YbPdPt4 (Cmmm) by r²SCAN → average distance between Pd and its 6 nearest neighbours 2.663 angstrom